## reaction cyclo[CH(SiCl)CHCHCHCH]* → cyclo[CH(Si)CHCHCHCH]* + Cl* on Ni/Si-terminated NiSi(010) (axes b < a < c)
optB88-vdW//rev-vdW-DF2 results
remark: not checked against measurements
reaction energy (each species adsorbed separately): 0.48 eV

## C3 Nb4 [Pm-3m]
RPBE//rev-vdW-DF2 results
remark: not checked against measurements; has imaginary modes
harmonic free energy of formation at 200 °C: -0.439 eV/atom
harmonic free energy of formation at 300 °C: -0.439 eV/atom
harmonic free energy of formation at 400 °C: -0.440 eV/atom

## amorphous SiO2 with a methylated surface, used as a model of SiOCH, having 2.8 Si-CH3 and 1.4 OH per square nanometer, reaction O-[C3H9Si]* + TaCl5 → O-TaCl4* + [C3H9Si]Cl at a full inhibitor layer of (dimethylamino)trimethylsilane (bound by SiMe3(NMe2) + H* → SiC3H9* + C2H7N; 0.7 per nm²), lateral cell area: 1.45 nm²
rev-vdW-DF2//r²SCAN+rVV10 results
remark: not checked against measurements; one patch of a glass that a learned potential made; the slab may have a lower form
transition-state energy (relative to the separated reactants): 1.26 eV
activation barrier (from the adsorbed state): 1.71 eV
reaction energy (from the separated reactants to the adsorbed products): -0.61 eV
reaction energy (from the separated reactants to the separated products): -0.15 eV

## the gas-phase dissociative ionization e⁻ + SiF2I2 → SiF2I⁺ + I + 2 e⁻
CCSD(T)//ωB97X-D3(BJ) results
remark: not checked against measurements
thermochemical threshold energy at 0 K: 11.21 eV

## alpha-Al2O3 [R-3c], Cr on Al's site, charge 0, spin 3/2, about C3 symmetry, nucleus: Al with 6 O at 1.85 to 1.98 Å, 3.53 Å from the atom with the most spin, mean of 3 alike
PBEsol on HSE06 geometries results
remark: the isotropic part lacks core polarization
isotropic ²⁷Al hyperfine coupling a: 3.47 MHz
axial ²⁷Al hyperfine coupling b (A∥ = a + 2b): 0.63 MHz

## the gas-phase dissociative electron attachment e⁻ + NbOCl → NbCl + O⁻
ωB97M-V//ωB97X-D3(BJ) results
remark: not checked against measurements
thermochemical threshold energy at 0 K: 5.94 eV

## isolated Ru adatom on Ru(0001) with in-surface Sn at a concentration of 1/4 ML
transition-state theory on PBEsol results
remark: not checked against measurements; functionals disagree on its spin; the added element's arrangement is assumed
rate per path of hopping in the easiest direction (25 °C): 0.00012 s⁻¹
rate per path of hopping in the easiest direction (100 °C): 0.22 s⁻¹
rate per path of hopping in the easiest direction (250 °C): 1200 s⁻¹
rate per path of hopping in the easiest direction (400 °C): 150000 s⁻¹

## Mo(NH2)F2_ads + H_ads → Mo(NH2)F_ads + HF_ads on Mo2N(001) (β phase, Mo/N-terminated)
RPBE//rev-vdW-DF2 results
activation barrier from the separately adsorbed reactants: 1.68 eV

## perovskite-type SrHfO3 co-doped on the O sublattice with 1 N and 1 F per 8 formula units, lowest in energy of the arrangements tried, cell shape and volume relaxed, space group P1
r²SCAN+rVV10 results
remark: not checked against measurements
share of O in the conduction band edge: 0.06

## bixbyite Y2O3, V_{Y}, charge 0, spin 1/2, on the Y site with 6 O at a mean 2.28 Å, about C2 symmetry, nucleus: O with 4 Y at 2.29 to 2.31 Å, 2.87 Å from the atom with the most spin, mean of 2 alike
DFT-HSE06 results
net p spin on the atom (in its PAW sphere): 0.015 electrons

## bare wurtzite ZnO(10-10), ordered monolayer of the phosphonic acid C12H27O3P (R-PO(OH)2 → RPO3H* + H*, R = dodecyl, H* on a surface anion), surface density 3.98 molecules per nm², 2 in each cell
BEEF-vdW on rev-vdW-DF2 geometries results
remark: this kind of calculation missed its lab check; such changes were mostly too negative; a proton has passed between the heads, so the equation gives their average form
change in work function on coating (the step in the vacuum level, with no band bending): 0.03 eV

## reaction CuCl* → Cu* + Cl* on Al-terminated θ-CuAl2(001) precovered with 15.7 Al per nm², simulation cell of 1.46 nm² in the surface plane
RPBE//rev-vdW-DF2 results
remark: the surface itself rearranges; an adsorbed state may be short-lived; it may split as it lands
activation barrier from the adsorbed reactant: 0.05 eV

## Si(110) with adsorbed H covering the rest of the surface, band of the bend of SiH bonded to three Si (2 modes per cell) at the reacting site after the step Si2H6(g) → Si2H5* + H* (at two bonded surface atoms (bare Si and bare Si)), lateral cell size 1.3 nm²
r²SCAN+rVV10 results
remark: the product may have lower forms
harmonic wavenumber (intensity-weighted mean): 633 cm-1
harmonic wavenumber with D in place of H: 482 cm-1

## clean Cu(111), reaction RuO4 → RuO3* + O* at a full inhibitor layer of ethanol (bound by EtOH → C2H5O* + ½ H2; 4.7 per nm²), less one molecule per cell,, 10 Pa gas pressure, 1.48 nm² cell
transition-state theory on rev-vdW-DF2//r²SCAN+rVV10 results
remark: not checked against measurements; an unconfirmed saddle; its electronic state is in doubt; the inhibitors move aside, over an unknown barrier; the product can fall back, so it assumes a further step that takes 1 s; with estimated vibrations
log10 of the net rate per site in s⁻¹, ignoring competing reactions (150 °C): -2.6
log10 of the net rate per site in s⁻¹, ignoring competing reactions (250 °C): -2.0
log10 of the net rate per site in s⁻¹, ignoring competing reactions (350 °C): -1.5

## hydroxylated bixbyite In2O3(111) with 3.4 bridging OH/nm², reaction O-H* + SiMe3(NMe2) → O-SiMe3* + HNMe2 (first ligand exchange), 1.78 nm² slab cell
HSE06-D3(BJ)//r²SCAN+rVV10 results
remark: r2SCAN+rVV10 missed its lab check on barriers; a lower path may exist; the saddle may be that of another motion
activation barrier (from the adsorbed state): 0.76 eV
transition-state energy (relative to the separated reactants): -0.30 eV
reverse barrier (from the adsorbed products): 0.65 eV
overall barrier (largest rise from any state to a later one, desorption included): 0.83 eV

## RhCl adsorbed on Rh(111) precovered with 15.9 Si per nm², 1.01 nm² cell
rev-vdW-DF2 results
remark: this method missed its lab check on clean surfaces
formation energy (against Rh(s), HCl(g) and H2(g)): -1.34 eV
change in adsorption energy from the clean surface (positive if weaker): -1.57 eV

## HfO2 [Pca21], interstitial Mo
DFT-HSE06 results
distance from the Mo atom to its nearest neighbour, O (charge +6): 1.80 Å
distance from the Mo atom to its nearest neighbour, O (charge +5): 1.84 Å
distance from the Mo atom to its nearest neighbour, O (charge +4): 1.92 Å
distance from the Mo atom to its nearest neighbour, O (charge +3): 2.00 Å
distance from the Mo atom to its nearest neighbour, O (charge +2): 2.02 Å
distance from the Mo atom to its nearest neighbour, O (charge +1): 2.06 Å

## L12 NbZn3 [Pm-3m]
RPBE + Boltzmann transport with electron-phonon scattering results
remark: the same calculation in r2SCAN missed its lab check
phonon-limited resistivity at 295 K: 12.4 μΩ cm
electron mean free path at 295 K, as ρλ over the phonon-limited resistivity: 12.4 nm

## surface reaction AlFI2_ads → AlI2_ads + F_ads on CoAl(110), Al/Co termination
optB88-vdW//rev-vdW-DF2 results
remark: this method puts whole depositions too far uphill; an adsorbate has partly split; a bond is so stretched that an adsorbate may be little more than its pieces
reaction energy (each species adsorbed separately): 0.98 eV

## splitting of CHNH2* into NH2* and CH* on the C54-TiSi2(111) surface with silicon as the outermost layer
r²SCAN+rVV10//rev-vdW-DF2 results
remark: the same calculation in rev-vdW-DF2 missed its lab check
activation barrier from the adsorbed reactant: 1.10 eV

## SiCl(CH3)2* → SiClCH3* + CH3* on Co(0001)
optB88-vdW//rev-vdW-DF2 results
remark: the same calculation in rev-vdW-DF2 missed its lab check
activation barrier from the adsorbed reactant: 0.63 eV

## first transition state in the aqueous oxidation of the Si-H bond of Si(GeH3)(OH)2-H (a cluster model of SiGe) by H2O2, 3 further explicit waters, etchant at 1 mol/L, multistep oxidation; at this point: Si-O forms and H transfer
B3LYP-D4/C-PCM results
Si-H distance (bond to the leaving group): 1.522 Å
magnitude of the imaginary frequency: 518 cm-1
Si-O distance (forming bond): 1.970 Å
angle between the forming bond and the bond to the leaving group: 177 degrees

## diamond-cubic Ge [Fd-3m], Ga on Ge's site next to a vacancy of Ge, net spin 0 μB at charge -1 and 1 μB at charge -2
DD-r²SCAN results
remark: the spin is unsure; depends on the cell's size
mass-weighted displacement ΔQ between the charge states (-1/-2): 1.13 amu^½ Å
largest displacement of an atom between the charge states (-1/-2): 0.05 Å

## OSG network (SiCOH) of composition Si22C22O33H66 with as many CH3 groups as silicon atoms, one triplet O2 molecule
transition-state theory on r²SCAN+rVV10 results
remark: not checked against measurements; the glass is a bond-switching model; the search can miss sites where the gas takes an electron or reacts; uncertain by an order of magnitude or more; a real film may be far more permeable; in some cells a lower path may be missing, or what the saddle joins is unconfirmed, or the barrier is only a lower bound for its path, or the top is approximate, as no saddle converged, or the gas only turns or shifts at the saddle, or one of the path's saddles is unconfirmed, so the barrier may be too low
log10 of the permeability in mol/(m s Pa) (dilute gas, 25 °C, median over 5 cells): -16.2
log10 of the permeability in mol/(m s Pa) (dilute gas, 200 °C, median over 5 cells): -15.5
log10 of the permeability in mol/(m s Pa) (dilute gas, 400 °C, median over 5 cells): -15.1

## C_i near the SiO2/4H-SiC interface, polar (0001) and (000-1) faces, 2.1 Å into the amorphous SiO2 from interface 1, the Si face, (0001), of 4H-SiC against SiO2, bonded to 1 O at charge +2, bonded to 1 H + 1 O + 1 Si at charge -1, Fermi level at the VBM of 4H-SiC, against graphite
DFT-HSE06 results
remark: one site in one model; the defect moves or rebonds away from this site; not checked against measurements
formation energy (charge 0): 2.75 eV
formation energy (charge -1): 6.48 eV

## As2 Se3 [C2/m], Cr_{i}, growth conditions chosen to minimise the dopant's formation energy, Cr chemical potential -1.87 eV referenced to the element
r²SCAN+rVV10 with HSE06 band edges results
remark: a lower state may be missing; the defect may not keep this charge in a larger cell; not checked against measurements
formation energy with Fermi level at valence band top (charge +4): 1.11 eV
formation energy with Fermi level at valence band top (charge -2): 5.19 eV
formation energy with Fermi level at valence band top (charge -3): 5.52 eV

## gaseous InMe2(CH2Ph), name: (benzyl)dimethylindium
r²SCAN-D4//ωB97X-D3(BJ) results
remark: not checked against measurements
vertical ionization energy: 7.43 eV
adiabatic ionization energy: 6.76 eV
adiabatic electron affinity: 0.74 eV
anion vertical detachment energy: 1.33 eV

## amorphous InGaZnO4 (cooled at 270 K/ps), O atom (bonded to 2 Ga and 1 Zn; 2.41 Å from the defect) at interstitial H (charge +1; as a hydroxyl; nearest metals Ga at 2.6 Å, Zn at 2.7 Å, In at 2.7 Å, In at 3.0 Å and In at 3.0 Å)
DFT-r2SCAN results
remark: such values missed their lab check; a learned potential made the glass; includes a lasting rearrangement of the glass
quadrupole coupling C_Q of ¹⁷O: 5.03 MHz
field-gradient asymmetry η: 0.33

## conversion of adsorbed MoO2I2 and adsorbed aluminum into adsorbed MoO2I and adsorbed AlI on Mo(110)
RPBE//rev-vdW-DF2 results
activation barrier from the separately adsorbed reactants: 0.70 eV

## clean W(110), reaction Mo(cht)(CO)3 → C10H7MoO3* + H* (by C-H scission; Mo(cht)(CO)3 = tricarbonyl(cycloheptatriene)molybdenum) at a full inhibitor layer of bis(dimethylamino)dimethylsilane (bound by SiMe2(NMe2)2 → SiC4H12N* + C2H6N*; 1.3 per nm²), less one molecule per cell,, 10 Pa gas pressure, 1.48 nm² cell
transition-state theory on rev-vdW-DF2//r²SCAN+rVV10 results
remark: not checked against measurements; with estimated vibrations
Arrhenius activation energy of the reaction from the adsorbed state (250 °C): 0.61 eV
log10 of the rate constant of the reaction from the adsorbed state in s⁻¹ (250 °C): 7.3
log10 of the reverse rate constant in s⁻¹ (250 °C): 5.4
log10 of the reaction probability per collision (250 °C): 0.0

## gaseous TiHCl2⁻, triplet, anion of: dichlorohydridotitanium
ωB97X-D3(BJ) results
Hirshfeld charge on the Ti atom: 0.06 e
Hirshfeld charge on the H atom: -0.26 e
least positive Hirshfeld charge on one Cl atom: -0.41 e
most positive Hirshfeld charge on one Cl atom: -0.39 e
Hirshfeld spin population on the Ti atom: 1.92
Hirshfeld spin population on the H atom: 0.02

## α-AlF3(01-12) at its fivefold site, reaction Al(HCOO)* + F* + HCOOH(g) → Al(HCOO)2* + HF(g) at a top Al atom (originally bonded to 5 F), 1.92 nm² cell
RPBE//r²SCAN+rVV10 results
remark: not checked against measurements; a state may be metastable
reaction energy of the ligand's uptake: 0.88 eV